Simulation summary

Calculations on NiCa2As2 (space group C2/m) with r2SCAN yield an imaginary part of the dielectric constant due to interband transitions at 3 eV of 7.0 and an imaginary part of the dielectric constant due to interband transitions at 5 eV of 7.0.
Calculations on ordered MgTe0.5Se0.5 (space group P4/mmm) with r2SCAN yield an elastic modulus c11 of 109 GPa, an elastic modulus c12 of 28.8 GPa, an elastic modulus c13 of 31.3 GPa, an elastic modulus c33 of 109 GPa, an elastic modulus c44 of 38.8 GPa and an elastic modulus c66 of 36.8 GPa.
With r2SCAN, we obtain for AuPd3Sr2Ge4 (space group P-4m2) a Sr 4d partial density of states at the Fermi level per eV per Sr atom of 0.40, a Pd 4d partial density of states at the Fermi level per eV per Pd atom of 0.27, an Au 5d partial density of states at the Fermi level per eV per Au atom of 0.14, a Ge 4s partial density of states at the Fermi level per eV per Ge atom of 0.054 and a Ge 4p partial density of states at the Fermi level per eV per Ge atom of 0.51.
Calculations on FrGeCl3 (space group R3m) with r2SCAN+rVV10 shifted to the HSE06 gap yield a long-wavelength refractive index of 2.00, an ε_inf of 3.99, a refractive index at a wavelength of 589 nm of 2.12, a Δn (long-wavelength limit) of 0.041, a birefringence Δn at 589 nm of 0.054 and an E_onset (direct absorption, α = 1/μm) of 2.64 eV.
With r2SCAN, we obtain for Co2Ni2Ir (space group C2/m) a K0 of 239 GPa.
With r2SCAN, we obtain for TiZrRa2O6 (space group Fm-3m) an electron band mass of 0.81 m_0.
With r2SCAN, we obtain for CuPt4Mg5 (space group P4/mmm) a mean atoms-in-molecules (AIM) basin volume for Mg of 5.2 Å^3, a mean atoms-in-molecules (AIM) basin volume for Pt of 26.2 Å^3 and a mean atoms-in-molecules (AIM) basin volume for Cu of 22.8 Å^3.
Calculations on K3Bi2ScTe6 (space group C2/m) with r2SCAN+rVV10 shifted to the HSE06 gap yield a long-wavelength refractive index of 3.09, an ε_inf of 9.56, a refractive index at a wavelength of 589 nm of 4.08, a Δn (long-wavelength limit) of 0.466, a birefringence Δn at 589 nm of 1.345 and an E_onset (direct absorption, α = 1/μm) of 2.31 eV.
With r2SCAN, we obtain for InAu3Ca2 (space group Fmmm) a DOS at EF of 0.46 per eV per atom.
With r2SCAN, we obtain for Y2TaPt3Si4 (space group P-4m2) a Fermi-level density of states g(EF) in the presence of SOC of 0.38 per eV per atom and a SOC-corrected cohesive energy of 5.99 eV atom⁻¹.
Calculations on AlInSe3 (space group P61) with r2SCAN+SOC yield a valence-band spin-splitting energy of 34 meV and a spin-orbit-induced spin splitting in the conduction band of 0.00 meV.
Calculations on BeOsSi (space group I4mm) with r2SCAN yield a SOC-corrected cohesive energy of 5.90 eV atom⁻¹.
With r2SCAN+rVV10, we obtain for RhLa3NTe (space group P21/m) a Rh-site Vzz of -6.63 ×10²¹ V/m², an electric field gradient asymmetry η at the rhodium nucleus of 0.31, a N-site Vzz of -1.22 ×10²¹ V/m², an electric field gradient asymmetry η at the nitrogen nucleus of 0.35, a magnitude of the N quadrupole coupling constant of 0.602 MHz and a N NQR frequency ν_NQR (highest line) of 0.504 MHz.
With r2SCAN+rVV10, we obtain for Zr3Te4S2 (space group P3m1) an imaginary part of the dielectric constant due to interband transitions at 3 eV of 5.1 and an imaginary part of the dielectric constant due to interband transitions at 5 eV of 10.
With r2SCAN, we obtain for Pt3BaP (space group P4/nmm) a CIELAB lightness L* of 77, a CIE 1976 a* coordinate of 0.00, a CIELAB b* of 5 and a colour coordinate C* (CIELAB) of 5.
With r2SCAN, we obtain for Pd3CaF9 (space group Cc) a hole eff. mass (22° from ab-plane normal) of 11 m_0, a hole effective mass along b of 17 m_0 and an effective hole mass mh parallel to [10−1] of 33 m_0.
With r2SCAN+U, we obtain for Cs3LiPu2Br9 (space group P-3m1) a calculated electronic band gap Eg with SOC included of 0.00 eV.
With r2SCAN, we obtain for La3Pd2Cu4 (space group C2/m) a R at λ = 450 nm of 50 %, a R at λ = 550 nm of 46 %, a R at λ = 633 nm of 44 % and a R at λ = 650 nm of 49 %.
With r2SCAN+rVV10, we obtain for Y8AsP3Te4 (space group R-3m) an imaginary part of the dielectric constant due to interband transitions at 0.5 eV of 8.9, an imaginary part of the dielectric constant due to interband transitions at 0.75 eV of 4.6, an imaginary part of the dielectric constant due to interband transitions at 1 eV of 2.4, an imaginary part of the dielectric constant due to interband transitions at 1.25 eV of 1.5, an imaginary part of the dielectric constant due to interband transitions at 1.5 eV of 3.0 and an imaginary part of the dielectric constant due to interband transitions at 2 eV of 5.2.
With r2SCAN, we obtain for ZnCa3Ge5O14 (space group P321) a 2p-projected electron count per O site in the occupied bands of 5.1 and a barycentre of the filled part of the O 2p band referenced to the valence band edge Ev of -2.97 eV.
With r2SCAN+rVV10, we obtain for In6I5Cl (space group C2/m) a nearest-neighbour bond length d(In–Cl) of 3.11 Å and a nearest-neighbour bond length d(In–I) of 3.28 Å.
Calculations on C7H13InO2 (space group P-1) with HSE06 yield a calculated energy gap of 3.90 eV.
Calculations on Pd7Y3P4 (space group C2/m) with r2SCAN yield an Y 4d partial density of states at the Fermi level per eV per Y atom of 0.43, a Pd 4d partial density of states at the Fermi level per eV per Pd atom of 0.50 and a P 3p partial density of states at the Fermi level per eV per P atom of 0.63.
With r2SCAN+rVV10, we obtain for TaFeTe4 (space group Pmn21) a net magnetization of 0.00 μ_B/atom.
With r2SCAN+rVV10, we obtain for CdN2H6I2 (space group C2/m) an enthalpy of formation of -0.53 eV atom⁻¹. In experiments on CdN2H6I2 (phase not stated), the formation enthalpy is -433 kJ/mol, or -0.408 eV/atom (single crystal).
Calculations on PbMn(SeO4)2 (space group R32) with r2SCAN+U yield a mean atomic volume of 13.6 Å³/atom.
Calculations on Sn3Zr4Sc2N3 (space group C2/c) with r2SCAN yield an enthalpy of formation of -1.29 eV atom⁻¹.
With r2SCAN+rVV10, we obtain for AlIn2F5 (space group C2/c) a nearest-neighbour bond length d(Al–F) of 1.78 Å and a nearest-neighbour bond length d(In–F) of 2.31 Å.
Calculations on C12H18N4O (space group P-1) with r2SCAN+rVV10 shifted to the HSE06 gap yield a long-wavelength refractive index of 1.68, an ε_inf of 2.83, a refractive index at a wavelength of 589 nm of 1.71, a Δn (long-wavelength limit) of 0.151, a birefringence Δn at 589 nm of 0.165 and a νd of 40.
Calculations on Ni12CrSb3 (space group P4/mmm) with r2SCAN yield a mean atomic volume of 12.2 Å³/atom.
With r2SCAN, we obtain for Pd2YLa (space group P21/m) an absorption cross section per unit volume of a small sphere in water from 400 to 700 nm of 19 μm²/μm³ and an absorption cross section per unit volume of a small sphere in water from 700 to 1350 nm of 7.6 μm²/μm³.
Calculations on BaSrC2O6 (space group C2/c) with r2SCAN yield a K0 of 61 GPa.